La2Al3SiH2 (P1) by DFT (r2SCAN) => E_form -0.55 eV atom⁻¹
Y2Ni17 (P6_3/mmc) by DFT (r2SCAN) => E_form -0.17 eV atom⁻¹
RbLiEu2F6 (P4/nmm) by DFT (PBE) => V/N 16.4 Å3/atom
LuAuO2 (P6_3/mmc) by r²SCANh => calculated smallest valence-to-conduction band separation at the same k-point 3.56 eV, D_calc 10.75 g/cm^3, energy relative to the most stable decomposition products 47 meV/atom
PbS (P4/nmm) by r²SCAN+rVV10 => total magnetic moment per atom 0.00 μB per atom
Cs18Cu5O6Te6 (P1) by DFT (r2SCAN) (remark: the magnetic order is undecided) => site magnetic moment (max.) 0.50 μB, magnetisation μ0M 0.01 T, energetic preference for ferromagnetism over the lowest-lying alternative ordering 0.0 meV per magnetic atom
CsInSe2 (I-42d) by r²SCANh => V/N 36.2 Å3/atom
Pb29O50 (C2/m) by a learned potential, on a structure that the potential relaxed and DFT didn't => MLIP-relaxed volume (no DFT relaxation) 16.34 Å3/atom, E_f (MLIP energy and geometry, not DFT-relaxed) -0.940 eV atom⁻¹, machine-learned force field energy above the hull of competing phases (MLFF-optimised geometry, not optimised by DFT) 49 meV/atom
Ba3SbI3 (Pm-3m) by r²SCAN+rVV10 => D_calc 4.47 g/cm^3, energy relative to the most stable decomposition products 7 meV/atom, cohesive energy of the solid 3.80 eV atom⁻¹
Mg2SeI2 (Ibam) by DFT (r2SCAN) => calculated band gap 2.81 eV
tetragonal spinel CuCr2O4 by r²SCAN+U => D_calc 5.40 g/cm^3, energy relative to the most stable decomposition products 13 meV/atom [expt.: density 5.4 g/cm³ (tetragonal, 298 K)]
Ba4NiRe2O12 (R3m) by r²SCAN+U => calculated smallest valence-to-conduction band separation at the same k-point 2.14 eV
PbFeO(BO3) (Pnma) by DFT (r2SCAN) => total magnetic moment per atom 0.00 μB per atom
Hf4TaNb3O18 (P1) by hybrid DFT (HSE06) => calculated smallest valence-to-conduction band separation at the same k-point 4.21 eV
FeOBr (Pmmn) by r²SCAN+U => V/N 18.8 Å3/atom
Dy2O3 (P6_322) by DFT (r2SCAN) => E_form -3.48 eV atom⁻¹ [expt.: Dy2O3 (Ia-3): formation enthalpy -1863.1 kJ/mol (298 K)]
ScMoF6 (Fm-3m) by hybrid DFT (HSE06) => calculated band gap 3.93 eV
TiCrGe (I4/mmm) by DFT (r2SCAN) => calculated band gap 0.00 eV
UCo2Si2 (I4/mmm), treated as non-magnetic by DFT (r2SCAN) => G-modulus 111 GPa, Young's modulus (Y) 279 GPa
K2Ta3Cl9 (C2/m) by hybrid DFT (HSE06) => calculated band gap 1.88 eV
hexagonal Sb2Te by hybrid DFT (HSE06) => calculated band gap 0.00 eV
cubic RbNiF3 (Pm-3m) by r²SCAN linear response => energy width of the spin-wave dispersion from a linear-response (LR) calculation 98 meV
ReNClF4 (P-1) by r²SCAN+rVV10 => total magnetic moment per atom 0.00 μB per atom
Rb2TlMgF6 (Fm-3m) by r²SCAN+U => D_calc 5.17 g/cm^3